Relaxed structures from a DFT study of NHN adsorbed on Ir(100)

They can include metastable forms and reference structures, such as a clean host or a free molecule. Learned potentials proposed many of the starting structures, and made any amorphous part.

A slab (HIr80N2), relaxed in rev-vdW-DF2 with the first 48 atoms held:
83
Lattice="10.9144 0 0 0 10.9144 0 0 0 22.5" pbc="T T F"
Ir 0 0 6
Ir 2.729 0 6
Ir 5.457 0 6
Ir 8.186 0 6
Ir 0 2.729 6
Ir 2.729 2.729 6
Ir 5.457 2.729 6
Ir 8.186 2.729 6
Ir 0 5.457 6
Ir 2.729 5.457 6
Ir 5.457 5.457 6
Ir 8.186 5.457 6
Ir 0 8.186 6
Ir 2.729 8.186 6
Ir 5.457 8.186 6
Ir 8.186 8.186 6
Ir 1.364 1.364 7.929
Ir 4.093 1.364 7.929
Ir 6.822 1.364 7.929
Ir 9.55 1.364 7.929
Ir 1.364 4.093 7.929
Ir 4.093 4.093 7.929
Ir 6.822 4.093 7.929
Ir 9.55 4.093 7.929
Ir 1.364 6.822 7.929
Ir 4.093 6.822 7.929
Ir 6.822 6.822 7.929
Ir 9.55 6.822 7.929
Ir 1.364 9.55 7.929
Ir 4.093 9.55 7.929
Ir 6.822 9.55 7.929
Ir 9.55 9.55 7.929
Ir 0 0 9.859
Ir 2.729 0 9.859
Ir 5.457 0 9.859
Ir 8.186 0 9.859
Ir 0 2.729 9.859
Ir 2.729 2.729 9.859
Ir 5.457 2.729 9.859
Ir 8.186 2.729 9.859
Ir 0 5.457 9.859
Ir 2.729 5.457 9.859
Ir 5.457 5.457 9.859
Ir 8.186 5.457 9.859
Ir 0 8.186 9.859
Ir 2.729 8.186 9.859
Ir 5.457 8.186 9.859
Ir 8.186 8.186 9.859
Ir 1.36 1.364 11.806
Ir 4.092 1.373 11.816
Ir 6.825 1.363 11.806
Ir 9.55 1.364 11.814
Ir 1.366 4.095 11.812
Ir 4.092 4.089 11.821
Ir 6.819 4.096 11.812
Ir 9.55 4.096 11.818
Ir 1.364 6.815 11.812
Ir 4.092 6.821 11.816
Ir 6.821 6.815 11.814
Ir 9.55 6.819 11.825
Ir 1.37 9.544 11.823
Ir 6.815 9.543 11.822
Ir 9.549 9.548 11.816
Ir 4.092 9.557 11.821
Ir 0 0.005 13.635
Ir 2.724 0.017 13.635
Ir 5.461 0.016 13.635
Ir 8.186 0.004 13.634
Ir 0.003 2.726 13.635
Ir 2.724 2.726 13.636
Ir 5.461 2.727 13.637
Ir 8.182 2.726 13.635
Ir 0.009 5.452 13.632
Ir 8.178 5.452 13.633
Ir 8.189 8.189 13.637
Ir 10.912 8.19 13.636
Ir 2.681 8.216 13.709
Ir 5.505 8.214 13.71
Ir 2.681 5.462 13.752
Ir 5.504 5.461 13.753
N 4.093 6.096 15.008
N 4.094 7.513 15.072
H 4.093 7.841 16.046

A slab (HIr80N2), relaxed in rev-vdW-DF2 with the first 48 atoms held:
83
Lattice="10.9144 0 0 0 10.9144 0 0 0 22.5" pbc="T T F"
Ir 0 0 6
Ir 2.729 0 6
Ir 5.457 0 6
Ir 8.186 0 6
Ir 0 2.729 6
Ir 2.729 2.729 6
Ir 5.457 2.729 6
Ir 8.186 2.729 6
Ir 0 5.457 6
Ir 2.729 5.457 6
Ir 5.457 5.457 6
Ir 8.186 5.457 6
Ir 0 8.186 6
Ir 2.729 8.186 6
Ir 5.457 8.186 6
Ir 8.186 8.186 6
Ir 1.364 1.364 7.929
Ir 4.093 1.364 7.929
Ir 6.822 1.364 7.929
Ir 9.55 1.364 7.929
Ir 1.364 4.093 7.929
Ir 4.093 4.093 7.929
Ir 6.822 4.093 7.929
Ir 9.55 4.093 7.929
Ir 1.364 6.822 7.929
Ir 4.093 6.822 7.929
Ir 6.822 6.822 7.929
Ir 9.55 6.822 7.929
Ir 1.364 9.55 7.929
Ir 4.093 9.55 7.929
Ir 6.822 9.55 7.929
Ir 9.55 9.55 7.929
Ir 0 0 9.859
Ir 2.729 0 9.859
Ir 5.457 0 9.859
Ir 8.186 0 9.859
Ir 0 2.729 9.859
Ir 2.729 2.729 9.859
Ir 5.457 2.729 9.859
Ir 8.186 2.729 9.859
Ir 0 5.457 9.859
Ir 2.729 5.457 9.859
Ir 5.457 5.457 9.859
Ir 8.186 5.457 9.859
Ir 0 8.186 9.859
Ir 2.729 8.186 9.859
Ir 5.457 8.186 9.859
Ir 8.186 8.186 9.859
Ir 1.35 1.361 11.809
Ir 4.083 1.357 11.793
Ir 6.819 1.36 11.805
Ir 9.531 1.387 11.839
Ir 1.367 4.093 11.814
Ir 4.097 4.095 11.813
Ir 6.821 4.09 11.832
Ir 9.545 4.1 11.833
Ir 1.372 6.822 11.815
Ir 4.108 6.808 11.83
Ir 6.818 6.82 11.829
Ir 9.545 6.818 11.828
Ir 1.359 9.547 11.814
Ir 4.086 9.54 11.804
Ir 6.818 9.548 11.812
Ir 9.553 9.56 11.808
Ir -0.001 0.002 13.636
Ir 0.008 2.727 13.642
Ir 2.718 2.718 13.63
Ir 5.401 2.663 13.621
Ir 0.038 5.459 13.632
Ir 2.746 5.453 13.635
Ir 0.008 8.196 13.64
Ir 2.736 8.185 13.635
Ir 5.452 8.198 13.639
Ir 8.184 8.225 13.631
Ir 2.726 10.912 13.628
Ir 5.445 10.903 13.628
Ir 8.18 10.913 13.637
Ir 8.148 2.671 13.725
Ir 5.426 5.379 13.757
Ir 8.333 5.593 13.795
N 6.83 5.123 15.129
N 7.747 4.105 15.174
H 8.233 4.089 16.081
